Calculated properties

When a surface Si atom (bonded to 3 Si, and to Si of the adsorbate; 0.3 Å below the adsorbate-free surface's top heavy atom) beside reacted Si2Cl6 (split into Cl5Si2 (on Si) and Cl (on Si)) on bare Si(100), with buckled dimers (p(2×2)) (coverage 0.85 per nm²) is calculated with PBEsol ΔSCF on r2SCAN+rVV10 geometries (remark: its lab check passed, but had no case like this; other products may be lower), the core-level Si 2p3/2 binding energy (from the vacuum level of the adsorbate-free surface, calibrated to one measured line) is 104.60 eV and the core-level Si 2p3/2 binding-energy shift (relative to the substrate's own line) is 0.26 eV.
We ran r2SCAN on an O atom (bonded to 2 Ga and 1 Zn; 3.05 Å from the defect) at interstitial H (charge -1; as a hydroxyl; nearest metals Zn at 2.5 Å, Zn at 2.5 Å, In at 2.6 Å, Ga at 2.7 Å and Ga at 2.9 Å) in amorphous InGaZnO4 of low density (5.53 g/cm³) (remark: not checked against measurements; a learned potential made the glass; metals trap two of the electrons, and in HSE06 such forms are almost never as stable as charge +1; without the cell's charged background, about 0.2 eV higher per unit of positive charge; with the core hole its sign may differ) and found that its initial-state O 1s binding-energy shift (relative to its element's mean in the defect-free film) is 0.58 eV and its initial-state O 1s binding-energy shift (relative to the same atom without the defect) is 0.29 eV.
When a C atom (in C9H24HfN3; bonded to 3 H and N; one of 3 alike) of the adsorbed product of the step N-H* + Hf(NEtMe)4 → N-Hf(NEtMe)3* + HNEtMe on (10-10) surface of AlN with one NH₂ group bound to each outermost aluminum atom and one hydrogen atom to each outermost nitrogen atom (surface concentration Γ = 1.08 nm⁻²) is calculated with r2SCAN on r2SCAN+rVV10 geometries (remark: the product may have lower forms), the Bader charge of C (ground state) is 0.35 e, the Bader charge of C (with the core hole, counting its charge) is -0.75 e, the adsorbate's gain of Bader electrons with the core hole (which overstates the charge transfer) is 0.14 and the range of the initial-state C 1s shifts over the like atoms (highest less lowest) is 0.40 eV.
We ran r2SCAN+rVV10//rev-vdW-DF2 on an adlayer of OH on Mo(321) (1.11 nm² cell) and found that its mean formation energy per adsorbate (0.9 per nm², against H2O(g) and H2(g)) is -1.99 eV, its mean formation energy per adsorbate (3.6 per nm², against H2O(g) and H2(g)) is -1.98 eV, its mean formation energy per adsorbate (5.4 per nm², against H2O(g) and H2(g)) is -1.93 eV, its mean formation energy per adsorbate (7.2 per nm², against H2O(g) and H2(g)) is -1.81 eV, its mean formation energy per adsorbate (9.0 per nm², against H2O(g) and H2(g)) is -1.71 eV and its mean formation energy per adsorbate (10.8 per nm², against H2O(g) and H2(g)) is -1.61 eV.
We ran harmonic transition-state theory on optB88-vdW//rev-vdW-DF2 on the bond-breaking step that turns adsorbed CH₃CC into adsorbed CH₂CC plus hydrogen adatom on Al/Ir-terminated IrAl(110) (remark: the same calculation in rev-vdW-DF2 missed its lab check on barriers) and found that its log10 of the forward rate constant in s⁻¹ (200 °C) is 3.2, its log10 of the forward rate constant in s⁻¹ (300 °C) is 4.9, its log10 of the forward rate constant in s⁻¹ (400 °C) is 6.1 and its log10 of the backward rate constant in s⁻¹ (300 °C, per site at unit coverages) is 5.4.
We ran RPBE//rev-vdW-DF2 on the reaction BHCl2* → BCl2* + H* on Cu(111) (remark: the reactant is unbound in this method, so this means little) and found that its activation barrier from the adsorbed reactant is 0.53 eV.
We ran r2SCAN+rVV10 on the reaction O-MoOCl3* + H2O → O-MoCl3(OH)2* (addition across a double bond; following O-H* + MoOCl4 → O-MoOCl3* + HCl; the grafted Mo is bonded to one O of the surface) on α-cristobalite SiO2(101) with 4.9 single silanols per nm² (1.63 nm² cell) (remark: not checked against measurements) and found that its adsorption energy before reaction (negative if bound) is -0.96 eV, its reaction energy (from the separated reactants to the product) is 0.16 eV and its reaction energy (from the separated reactants to the product, at the best site found) is 0.04 eV.
When a Ga atom (neighbours O at 1.84, 1.90 and 1.91 Å; H at 1.56 Å; nearest metal Zn at 2.91 Å; 1.56 Å from the defect) at an O vacancy holding one H (charge +1; as H on metal; the missing O was bonded to 1 In, 1 Ga and 1 Zn; nearest metals Ga at 2.0 Å, Zn at 2.3 Å, In at 2.7 Å, Zn at 3.3 Å and Zn at 3.5 Å) in a-InGaZnO (In:Ga:Zn = 1:3:6) is calculated with HSE06 on r2SCAN geometries (remark: such values missed their lab check; a learned potential made the glass; includes a lasting rearrangement of the glass), the quadrupole coupling C_Q of ⁷¹Ga is -28.8 MHz and the field-gradient asymmetry η is 0.77.
When SbBr₃⁺ formation from gaseous SbOBr₃⁺ by neutral loss of O is calculated with ωB97M-V//ωB97X-D3(BJ) (remark: not checked against measurements), the dissociation energy at 0 K is 2.27 eV.
We ran r2SCAN on HSE06 geometries on a La monovacancy in A-lanthanum(III) oxide (charge -2, spin 1/2, about Cs symmetry, nucleus: O with 4 La at 2.36 to 2.55 Å and 1 O at 2.41 Å, part of the defect, 2.41 Å from the atom with the most spin) (remark: this charge is never the stable one; the state is in doubt; in a test radical the isotropic part was over 25% off the all-electron value) and found that its isotropic ¹⁷O hyperfine coupling a is -54.2 MHz and its axial ¹⁷O hyperfine coupling b (A∥ = a + 2b) is -48.7 MHz.
When gallium-doped wurtzite Al₀.₇₅Sc₀.₂₅N (16.7% of cation sites) (0 GPa, Al₂₈Sc₁₂Ga₈N₄₈ quasirandom supercell, single configuration) is calculated with r2SCAN+rVV10 (remark: this method missed its lab check), the electromechanical coupling kt² is 12.9 %.
When Hf in place of Zr at the 180° domain wall on (100) in polar orthorhombic (Pca21) Hf0.5Zr0.5O2 (with the tetragonal pattern kept and the polar layers in register, cations ordered in planes that alternate along c, charge 0, defect at (0.5, 0, 0.5) of the non-polar parent's cell, one defect per 51 Å² of wall) is calculated with LDA on r2SCAN+rVV10 geometries (remark: not checked against measurements), the size of its energy difference between the two domains is 0.001 eV.
When an O vacancy near the interface of amorphous HfO2 on monolayer WSe2 (6.3 Å into the amorphous HfO2 from interface 2, at a site bonded to 3 Hf) is calculated with TASK (remark: one site in one model; shallow levels aren't counted; the defect moves or rebonds away from this site; a lower structure may be missing), the stable charge across the gap of monolayer WSe2 is 2 e.
When the reaction H* + H* → H2(g) (recombinative desorption) at neighbouring atoms of two dimers in one row (Si-H and Si-H) on otherwise clean Si(001)-2×1 in which one Sn atom replaces the first atom's dimer partner (cell cross-section 2.36 nm² parallel to the surface) is calculated with rev-vdW-DF2//r2SCAN+rVV10 (remark: r2SCAN+rVV10 missed its lab check on barriers), the activation barrier is 1.87 eV and the reverse barrier (from the adsorbed products) is 0.32 eV.
We ran r2SCAN on 4H-SiC (P63mc) doped with gallium to 3.0×10²¹ cm⁻³ (6.25% of the carbon sites) (r2SCAN cell dimensions of the dopant-free crystal, periodic neutral dopants, h site 4-fold coordinated by Si, local point group 3m, spin-orbit effects excluded) (remark: not checked against measurements; another form is close in energy, and other methods may prefer it; the conduction band edge is ill-defined) and found that its shift on doping of the lowest level into which the conduction band edge splits (minority spin) is -0.383 eV, its spectral weight of the lowest level into which the conduction band edge splits (minority spin) is 14 %, its shift on doping of the second-lowest level into which the conduction band edge splits (minority spin) is -0.079 eV, its spectral weight of the second-lowest level into which the conduction band edge splits (minority spin) is 12 %, its shift on doping of the third-lowest level into which the conduction band edge splits (minority spin) is 0.020 eV and its spectral weight of the third-lowest level into which the conduction band edge splits (minority spin) is 11 %.
When Ga-doped anatase TiO₂ with 1 Ga on the Ti sublattice and 1 H at interstitial sites per 16 f.u. (energetically most favorable arrangement found, stress-free cell (P1), referred to ideal anatase axes with a ≤ b, mechanically clamped single-domain response at 0 K) is calculated with LDA (remark: the same calculation in r2SCAN+rVV10 missed its lab check), the mean static permittivity is 40.9, the static permittivity along a is 48.4, the static permittivity along b is 48.8 and the static permittivity along c is 25.4.
When ZnMe2 adsorbed on bare Ir(111) (coverage 0.98 per nm², reacted: split into ZnCH3 (on Ir) and CH3 (on Ir), 1 Zn-C bond opened) is calculated with r2SCAN+rVV10 (remark: this method missed its lab check), the reactive adsorption energy from the gas (negative if exothermic) is -2.38 eV.
We ran r2SCAN+rVV10 on the etch step (*Si)SiCl3 + H(g) → *Si• + SiHCl3(g) (H• breaking the last Si-Si back bond; once the site has reacted with 2 Cl2) on Si₀.₅Ge₀.₅(100)-(2×1), with one Cl on each dimer atom (simulation cell with a 1.22 nm² cross-section parallel to the surface) (remark: includes the strain of a crowded layer; one random arrangement of the alloy; the saddle covers only part of the step) and found that its zero-point correction to the activation barrier (from the adsorbed state) is 0.04 eV and its zero-point correction to the transition-state energy (relative to the separated reactants) is 0.06 eV.
When the reaction Hf* + 4 F* + CH3OH(g) → Hf vacancy + HfF3(OCH3)(g) + HF(g) at a top Hf atom (originally bonded to 6 F) on (100)-oriented HfF₄ surface (simulation cell with a 1.52 nm² cross-section parallel to the surface) is calculated with ωB97M-V//r2SCAN+rVV10 (remark: r2SCAN+rVV10 missed its lab check on which materials etch), the overall reaction energy per atom removed is 4.02 eV.
We ran r2SCAN ΔSCF on r2SCAN+rVV10 geometries on a C atom (in C2H4O; bonded to O and C, and to 3 W of the surface) of reacted acetic acid (split into C2H4O (on W) and O (on W)) on bare W(110) (coverage 0.88 per nm²) (remark: not checked against measurements; other products may be lower) and found that its core-level C 1s binding-energy shift (relative to C bonded to 2 O and C in gaseous AcOH, after adding the adsorbate-free surface's work function) is -5.59 eV, its initial-state part of the C 1s shift (relative to C bonded to 2 O and C in gaseous AcOH, after adding the adsorbate-free surface's work function) is -0.88 eV and its final-state (screening) part of the C 1s shift (relative to C bonded to 2 O and C in gaseous AcOH, after adding the adsorbate-free surface's work function) is -4.71 eV.
We ran B2GP-PLYP-D3(BJ)//ωB97X-D3(BJ) on gaseous TiHCl2⁻ (triplet, anion of: dichlorohydridotitanium) (remark: the singlet is spin-contaminated, so the true gap is probably about twice this) and found that its electronic energy of the singlet relative to the triplet is 0.31 eV.
We ran HSE06 on r2SCAN+rVV10 geometries on m-phase HfO₂ (P21/c) with a silicon content of 6.25% of all cations (in-plane cell vectors of the polar phase's (001) plane scaled by -3% biaxial strain, own orientation of lowest energy, one special quasi-random Hf₃₀Si₂O₆₄ cell) (remark: not checked against measurements) and found that its calculated band gap (counting any defect levels) is 5.4 eV.
We ran optB88-vdW on SiMeCl3 adsorbed on bare C54-TiSi2(001) (coverage 0.64 per nm², intact) (remark: not checked against measurements; the thin slab distorts; the surface is metastable, as it has a lower form; at best metastable, as a reacted form is lower in r2SCAN+rVV10) and found that its adsorption energy (negative if bound) is -0.87 eV.
When a substitutional fluorine impurity (F_O) in an amorphous oxide of In and Ga in the atomic ratio 3:1 (on a threefold O site with Ga (1.84, 1.88 Å) and In (2.18 Å) neighbors in the defect-free host, Fermi energy at the conduction band edge, with respect to ½F₂ and ½O₂) is calculated with HISS (remark: a learned potential made the glass; not checked against measurements; one site in one model; in a larger cell the conduction band may take its electrons), the formation energy (charge -1) is 1.27 eV.